Simulation summary

Crystal, Space group, System, Functional, Remark, "Photon energy of vertical emission on electron capture at charge -1, if radiative [eV]", Optical ionization energy (vertical) for electron detrapping from charge -2 [eV], Classical (Franck-Condon) emission energy for radiative hole capture at charge -2 [eV], E_abs for hole photoemission to the valence band from q = -1 (vertical) [eV]
4H-SiC, P63mc, "Ru interstitial, M_tot = 1 μ_B at q = -1, M_tot = 0 μ_B at q = -2", HISS, such values missed their lab check, 0.17, 1.36, 2.32, 3.51